DFT results

Al3GaN2P2 [P3m1, #156] by PBEsol => volume 15 Å³ per atom
Nb3Ru [Immm, #71] by HSE06 => volume 17 Å³ per atom